Simulation summary

formula  symmetry  functional  result
Zn2Ga3Al7  P2/m  DFT-r2SCAN  N(E_F) 0.33 per eV per atom
Sr2AgZn  P21/m, monoclinic  DFT-r2SCAN  optical dielectric constant (real part, 633 nm) -9.4; ε_2 at 633 nm 8.2
Sr2ErPaBi4  P2/m  r²SCAN+rVV10  cell volume per atom 34 A^3/atom
K3(AsF6)Cl2  C2/m  DFT-r2SCAN  distance between the nearest arsenic and fluorine atoms 1.74 Å; distance between the nearest potassium and fluorine atoms 2.84 Å; distance between the nearest potassium and chlorine atoms 2.94 Å